Compound & Method & Depth of the first electron [eV] & Correlation energy U [eV] & Binding energy [eV] \\
\hline
threefold-coordinated oxygen vacancy adjacent to two La atoms in HfO₂ at Δμ(O) = −2 eV & r2SCAN (Freysoldt) & 1.22 & 1.20 & 2.65 \\